{"formula": "Rh2AgZn3", "sg": "P4/mmm, tetragonal", "case": "(101) surface, 11.5 Å slab", "xc": "r2SCAN", "mean distance to the nearest neighbour [Å]": 2.544, "distance between the film's outermost nuclei [Å]": 10.24, "shortest distance between two atoms [Å]": 2.467}
{"formula": "TaW3Mo8", "sg": "Immm, orthorhombic", "case": "(001) surface, 9.4 Å slab", "xc": "r2SCAN", "mean distance to the nearest neighbour [Å]": 2.603, "distance between the film's outermost nuclei [Å]": 7.698, "shortest distance between two atoms [Å]": 2.461}
{"formula": "AgF2", "sg": "Pbcn, orthorhombic", "case": "(010) surface, 5.3 Å slab", "xc": "r2SCAN", "mean distance to the nearest neighbour [Å]": 2.070, "distance between the film's outermost nuclei [Å]": 3.442, "shortest distance between two atoms [Å]": 1.997}
{"formula": "Al2AsSb", "sg": "R-3m, rhombohedral", "case": "(010) surface, 5.7 Å slab", "xc": "PBEsol", "mean distance to the nearest neighbour [Å]": 2.603, "distance between the film's outermost nuclei [Å]": 4.019, "shortest distance between two atoms [Å]": 2.522}